First-principles data

- AgAu₅, (100)-oriented film, about 14 Å thick ({111} on the underlying cubic axes), with Zn for the outermost Au: PBEsol vacuum work function 4.53 eV
- V₂Nb₂CN₃(100) [Imm2], 5.7 Å film: r2SCAN vacuum work function 4.09 eV
- cobalt ditelluride (CoTe₂) [Pnnm], (010) facet, 15.5 Å film: PBEsol vacuum work function 4.75 eV
- Pd, (10-10) film, about 14 Å thick: r2SCAN vacuum work function 5.19 eV
- SnCu₂Ag(100) [Ama2], 4.4 Å film: PBEsol+D3(BJ) vacuum work function 4.44 eV
- CoAl3 [R-3m], (11-20) surface, 5.6 Å film: PBEsol vacuum work function 4.30 eV
- VB, (001) film, about 9 Å thick, with Ta for the outermost V: PBEsol vacuum work function 3.95 eV
- Cu₃Ni₂(001) [Immm], 6.2 Å film: PBEsol vacuum work function 4.83 eV
- ordered Ge₀.₅SiSn₀.₅C(010) [Cm], 5.2 Å film: PBEsol vacuum work function 5.01 eV
- ordered In₀.₈Al₀.₂P₀.₈Sb₀.₂(100) [I4̄], 4.7 Å film: PBEsol vacuum work function 4.25 eV
- HgNa(001) [Cmcm], 8.0 Å film: PBE vacuum work function 2.96 eV
- ReMoSe₄ [Cm], isolated sheet, 1 layer: r2SCAN vacuum work function 4.47 eV
- ordered FeGe₀.₅Si₀.₅(100) [P2₁], 13.7 Å film: PBE vacuum work function 4.41 eV
- FeB-type titanium monosilicide(010), 5.4 Å film: LDA vacuum work function 4.10 eV
- WCu5 [P6322], (10-10) surface, 7.7 Å film: SCAN vacuum work function 4.20 eV
- rutile VO2 [P42/mnm], (100) surface, 13.7 Å film: vdW-DF-cx vacuum work function 5.78 eV [experimental value: VO2 (P21/c): work function 4.81 eV]
- Ag, (0001) film, about 14 Å thick: vdW-DF-C09 vacuum work function 4.55 eV
- TiCu, (001) film, about 12 Å thick, with W for the outermost Ti: PW91 vacuum work function 4.99 eV
- dihafnium silicide (Hf₂Si), (101)-oriented film, about 10 Å thick, with Al for the outermost Si: PBE vacuum work function 3.35 eV
- TaHfSi(110) [Fmmm], 4.5 Å film: LDA vacuum work function 4.22 eV
- CdPtHf₄, (100)-oriented film, about 12 Å thick ({001} on the underlying tetragonal axes), with Ta for the outermost Hf: r2SCAN vacuum work function 4.03 eV
- Cd₃Sc, (0001)-oriented film, about 10 Å thick, with Ag for the outermost Cd: LDA vacuum work function 4.12 eV
- NiPtSi₂(100) [Pmn2₁], 6.9 Å film: LDA vacuum work function 5.10 eV
- 2H-LaBr2 [P63/mmc], sheet, 2 layers: PBE+D3(BJ) vacuum work function 4.05 eV